Computed values

At the DD-PBE0 on HSE06 geometries level, Ca on Hf's site next to interstitial Cu in monoclinic HfO2 [P21/c] (charge +2, spin 1/2, about C1 symmetry, nucleus: Hf with 7 O at 2.04 to 2.23 Å, 2.1 Å from the atom with the most spin) shows a Voronoi spin population of the atom of -0.006 electrons. At the LAK on r2SCAN geometries level, an O atom (neighbours Ga at 1.81 Å (which has 4 O), Zn at 1.93 Å (4 O), Ga at 1.93 Å (5 O); 3.43 Å from the defect) at an O vacancy (charge +2; the missing O was bonded to 2 Ga and 1 Zn; nearest metals Ga at 1.9 Å, Ga at 2.0 Å, Zn at 2.0 Å, Zn at 3.2 Å and Ga at 3.3 Å) in a-GaZnO (Ga:Zn = 2:1) (remark: such values missed their lab check; a learned potential made the glass; includes a lasting rearrangement of the glass) shows a nuclear quadrupole coupling constant C_Q of ¹⁷O of 5.03 MHz and an EFG tensor asymmetry of 0.34.